Within PBEsol ΔSCF on r2SCAN+rVV10 geometries, a C atom (bonded to 3 H and O) of intact adsorbed MeOH on bare Ge(100), with buckled dimers (p(2×2)) (coverage 0.78 per nm²) (remark: not checked against measurements; less sure, as electrons probably drifted into a level that the hole pulls down) is found to have a BE(C 1s) − BE(1s of C bonded to 3 H and O in gaseous MeOH) of -0.92 eV.

near-interfacial oxygen vacancy in the Al2O3/GaN(0001) system (1.1 Å into the amorphous Al2O3 from interface 1, the Ga face, (0001), of GaN against Al2O3, at a site bonded to 2 Al + 1 Ga, Fermi level at the VBM of GaN, against O2 molecules) was studied in r2SCAN meta-GGA (remark: one site in one model; includes a wider rearrangement of the stack; a lower structure may be missing; not checked against measurements), where its ΔH_f (q = +2) equals 2.36 eV.

gaseous P(NMe2)3⁺ (doublet, cation of: tris(dimethylamino)phosphine) was studied in ωB97X-D3(BJ), where its ZPE equals 6.865 eV.

An O atom (bonded to 2 In, 1 Ga and 1 Zn; 3.43 Å from the defect) at interstitial H (charge -1; as H on metal; nearest metals Ga at 1.7 Å, Zn at 1.7 Å, In at 3.0 Å, Ga at 3.0 Å and In at 3.2 Å) in amorphous multicomponent oxide with In, Ga and Zn cations in a mole ratio of 2:2:1 was studied in r2SCAN meta-GGA (remark: such values missed their lab check; a learned potential made the glass; usually not the lowest form at this charge; includes a lasting rearrangement of the glass), where its NQCC C_Q for ¹⁷O equals 1.74 MHz and its quadrupolar asymmetry equals 0.33.

Within transition-state theory on rev-vdW-DF2//r2SCAN+rVV10, the reaction O-Hf(NEtMe)3* + H2O → O-Hf(NEtMe)2(OH)* + HNEtMe (co-reactant's ligand exchange; following O-H* + Hf(NEtMe)4 → O-Hf(NEtMe)3* + HNEtMe; the grafted Hf is bonded to two O and one OH of the surface) on hydroxylated monoclinic HfO2(001) with 7.6×10¹⁴ cm⁻² bridging OH groups (surface supercell of 1.06 nm²) (remark: r2SCAN+rVV10 missed its lab check on barriers; a higher saddle may lie on the way; the barrier may be largely the molecule's release from another site) is found to have a log10 of the gas-surface reaction rate in s⁻¹ per free site at a reactant gas pressure of 1 Torr and 100 °C of 1.0, a log10 of the gas-surface reaction rate in s⁻¹ per free site at a reactant gas pressure of 1 Torr and 200 °C of 1.2, a log10 of the gas-surface reaction rate in s⁻¹ per free site at a reactant gas pressure of 1 Torr and 300 °C of 1.3, a log10 of the gas-surface reaction rate in s⁻¹ per free site at a reactant gas pressure of 1 Torr and 400 °C of 1.4, a log10 of the rate coefficient in s⁻¹ for crossing the barrier out of the adsorbed state at 100 °C of 1.5 and a log10 of the rate coefficient in s⁻¹ for crossing the barrier out of the adsorbed state at 200 °C of 3.9.

Within RPBE//rev-vdW-DF2, Al–Me-amd bond scission in Al(Me-amd)(C2H5)2* to Al(C2H5)2* + Me-amd* on the Al/Sc-terminated Al3Sc(111) slab (Me-amd: N,N'-dimethylacetamidinate) (remark: the reactant is unbound in this method, so this means little) is found to have a reaction barrier measured from the adsorbed reactant of 0.13 eV.

missing O atom near the interface of amorphous Al2O3 with amorphous In3GaZn2O8 (0.4 Å into the amorphous Al2O3 from interface 2, total charge +1, reaction: H in the O vacancy → the vacancy + H on a nearby anion) was studied in HISS + transition-state theory with a kT/h prefactor (remark: one path at one site in one model; not checked against measurements), where its common logarithm of the forward rate coefficient in s⁻¹, with zero-point correction, at 125 °C equals -8.6 and its common logarithm of the forward rate coefficient in s⁻¹, with zero-point correction, at 400 °C equals 0.4.

dual cation-doped m-HfO2 (P21/c) with La on 6.25% and Ce on 3.12% of cation sites and charge-compensating vacancies on 1.56% of O sites (fully relaxed, single Hf29La2CeO63 SQS) was studied in DFT (PBEsol) (remark: not checked against measurements), where its smallest of the three pseudocubic lattice parameters equals 5.136 Å, its length of the middle pseudocubic axis equals 5.221 Å and its longest pseudocubic axis equals 5.287 Å.